Computed values

LAK on r2SCAN geometries predicts that an O atom (bonded to 3 In and 1 Ga; 3.69 Å from the defect) at interstitial H (charge +1; as a hydroxyl; nearest metals Zn at 2.3 Å, Ga at 2.4 Å, In at 2.5 Å, In at 2.8 Å and Zn at 3.0 Å) in non-crystalline InGaZnO₄ formed by cooling at 3 kelvin per picosecond (remark: such values missed their lab check; a learned potential made the glass; includes a lasting rearrangement of the glass; the sign means little, as η is near 1) has a ¹⁷O C_Q of -2.56 MHz.